Computed values

r²SCAN gives tetragonal barium iridium rhodium silicide BaIrRhSi₂ (100) in I4̄m2 (film 4.1 angstroms in thickness) a mean density of states in a window of roughly ±0.2 eV centred on E_F of 0.471 states/eV per atom.
r²SCAN predicts that neutral Al_Pt (next to 6 Al and 2 Cu) in tetragonal Pt₂CuAl₃ intermetallic in P4̄m2 (pure-element reservoirs, 24-atom supercell) has a defect formation enthalpy ΔH_f of 2.54 eV.
HISS gives monoclinic yttrium aluminum chloride Y₄AlCl₅ (010) in C2/m (film 7.5 angstroms in thickness) an ionization potential of 2.86 eV.
r²SCAN+rVV10 predicts that neutral Vac_Cr (site 3 of 3) in monoclinic cesium chromium sulfide CsCr₅S₈ in C2/m (pure-element reservoirs, 28-atom supercell) (remark: not the ground state; doubtful: it includes the strain energy of another functional's geometry) has a defect formation enthalpy ΔH_f of 4.47 eV.